Formula	Space group	Theory	Remark	Highest zone-center phonon frequency [cm-1]
barium zirconium tin oxide (Ba<sub>2</sub>ZrSnO<sub>6</sub>)	P4/mmm	revPBE	without LO-TO splitting	668